DFT results

DD-r²SCAN predicts that the Al_Si–C_Si pair in beta-trisilicon tetranitride [P6₃/m] (total magnetization (μB): 0 for q = -1, 1 for q = -2) (remark: the pair isn't bound at some charges; from an extrapolated curve; such barriers missed their lab check, and real ones can be far lower) has a classical barrier to electron trapping by the defect in charge state -1, from configuration-coordinate curves of 0.05 eV.
HISS predicts that the W_Hf–Hᵢ pair in hafnium zirconate [Pc] (N↑ − N↓ equivalent to 1 μB at q = +2 and 2 μB at q = +1, higher-lying local minimum at q = +2) (remark: the pair isn't bound at some charges; the host also self-traps holes; from an extrapolated curve; such barriers missed their lab check, and real ones can be far lower) has a height of the crossing point above the initial-state minimum in the configuration coordinate diagram, hole capture at q = +1 of 1.66 eV.
r²SCAN predicts that a pair made of a substitutional gold atom and interstitial vanadium in diamond cubic elemental silicon (total magnetization (μB): 1 for q = +1, 2 for q = 0) (remark: may be a broken-symmetry spin state; from an extrapolated curve; such barriers missed their lab check, and real ones can be far lower) has a height of the crossing point above the initial-state minimum in the configuration coordinate diagram, hole capture at q = 0 of 0.12 eV.
HISS gives the B_Ga–V_N pair in hexagonal gallium mononitride (total magnetization (μB): 0 for q = +3, 1 for q = +2) (remark: one charge is never the lowest (negative U); from an extrapolated curve; such barriers missed their lab check, and real ones can be far lower) a classical barrier to electron trapping by the defect in charge state +3, from configuration-coordinate curves of 0.70 eV.
HISS predicts that the P_Si–V_Si pair in 4H-carborundum (at the h site of Si and the k site of Si, spin moment 1 μB in charge state -2 and 0 μB in charge state -3) (remark: such barriers missed their lab check, and real ones can be far lower) has a classical barrier to electron trapping by the defect in charge state -2, from configuration-coordinate curves of 0.00 eV and an activation barrier for capture of an electron at charge -2, Marcus model of 0.01 eV.
HSE gives the C_O–V_O pair in monoclinic gallia (O sites: CN = 3 to Ga, d_avg = 1.91 Å, and CN = 4 to Ga, d_avg = 2.01 Å, M = 1 μB (q = +1), 0 μB (q = 0), metastable at q = +1) (remark: one charge is never the lowest (negative U); such barriers missed their lab check, and real ones can be far lower) a classical barrier to electron trapping by the defect in charge state +1, from configuration-coordinate curves of 0.05 eV and an activation barrier for capture of an electron at charge +1, Marcus model of 0.07 eV.
HISS predicts that the Bi_Zr defect in monoclinic zirconium oxide [P2₁/c] (total magnetization (μB): 0 for q = +1, 1 for q = 0) (remark: one charge is never the lowest (negative U); from an extrapolated curve; such barriers missed their lab check, and real ones can be far lower) has a classical barrier to electron trapping by the defect in charge state +1, from configuration-coordinate curves of 0.93 eV.
HSE predicts that the Nᵢ defect in bixbyite indium sesquioxide (total magnetization (μB): 1 for q = +2, 2 for q = +1) (remark: one vibration describes it poorly; the host also self-traps holes; from an extrapolated curve; such barriers missed their lab check, and real ones can be far lower) has a height of the crossing point above the initial-state minimum in the configuration coordinate diagram, hole capture at q = +1 of 0.21 eV and a Marcus barrier for hole capture in charge state +1 of 0.06 eV.
HISS gives the V_Al–V_N pair in wurtzite aluminium nitride (total magnetization (μB): 0 for q = +2, 1 for q = +1) (remark: the spin is unsure; may be a broken-symmetry spin state; from an extrapolated curve; such barriers missed their lab check, and real ones can be far lower) a height of the crossing point above the initial-state minimum in the configuration coordinate diagram, hole capture at q = +1 of 0.24 eV.
r²SCAN gives F on O's site next to a vacancy of O in α-quartz SiO2 [P3221] (net spin 0 μB at charge +1 and 1 μB at charge 0) (remark: one vibration describes it poorly; the carrier changes its orbital on the way; from an extrapolated curve; such barriers missed their lab check, and real ones can be far lower) a classical barrier to electron trapping by the defect in charge state +1, from configuration-coordinate curves of 0.00 eV.
HISS gives the N_O–Sn_In pair in indium gallium zinc oxide [P2/m] (ordered-cation model, In site coordinated by 6 O at 2.19 Å on average and O site by 3 In and 1 Zn at 2.12 Å on average, total magnetization 2 μB (q = +2) and 1 μB (q = +1), q = +1 in a metastable geometry) (remark: one charge is never the lowest (negative U); the pair isn't bound at some charges; from an extrapolated curve; such barriers missed their lab check, and real ones can be far lower) a classical barrier to electron trapping by the defect in charge state +2, from configuration-coordinate curves of 0.55 eV.
HSE gives the Zn_Al–Hᵢ pair in alpha-aluminium oxide (total magnetization (μB): 1 for q = -1, 0 for q = -2) (remark: one charge is never the lowest (negative U); the pair isn't bound at some charges; such barriers missed their lab check, and real ones can be far lower) a classical barrier to electron trapping by the defect in charge state -1, from configuration-coordinate curves of 0.09 eV, an activation barrier for capture of an electron at charge -1, Marcus model of 0.08 eV, a height of the crossing point above the initial-state minimum in the configuration coordinate diagram, hole capture at q = -2 of 2.19 eV and a Marcus barrier for hole capture in charge state -2 of 1.26 eV.